compound & space group & system & functional & remark & result \\
\hline
Fe3Co2 & C2/c & - & GGA-PBEsol & - & compression modulus 312 GPa \\
Ag2MgCaCs2S4 & C222 & - & HSE & - & calculated smallest direct gap 3.552 eV; median of the optical transition energies 7.054 eV \\
InCd2NaS4 & Cm & - & GGA-PBEsol & - & calculated band gap 1.14 eV \\
NbLaBa2O6 & C2/m & - & GGA-PBEsol & - & calculated band gap 3.10 eV \\
Pt3Cu5 & Cmmm & - & GGA-PBEsol & - & cell volume per atom 12.8 Å³/atom \\
RuTiSi & Pnma & +2% strain applied along the [010] axis & HSE & - & strain-induced change in total energy 3.659 meV atom⁻¹; uniaxial normal stress (compression negative) 4.274 GPa \\
YGe2TaO8 & I-4m2 & +4.5% strain applied along the [001] axis & LAK & - & conduction-band effective mass 1.72 m0 \\
Pt4GeTe5 & R-3m & - & DFT-LDA & - & near-Fermi-level density of states (DOS, window half-width ≈ 0.2 eV) 0.486 states/eV per atom \\
AlZn7Ba2 & P-4m2 & - & SevenNet-0 (machine-learned potential) & - & GH 10.38 GPa; E_Hill 28.44 GPa; elastic constant C11 47.70 GPa; elastic constant C12 21.82 GPa; elastic constant C13 35.38 GPa; elastic constant C33 61.55 GPa \\
Sr3Cr2O8 & R-3m & +1.5% uniaxial strain along [0001], other dimensions held & r²SCAN & - & avg. NN distance rNN 1.894 angstrom; shortest O nearest-neighbour distance 1.698 angstrom; maximum first-shell bond length around oxygen 1.714 angstrom \\
W2InCuS8 & C2/c & - & r²SCAN & doubtful & hole conductivity effective mass (directional harmonic mean) 0.395 m0 \\
NiTa8 & I4/mmm & - & r²SCAN & - & calculated band gap 0.00 eV \\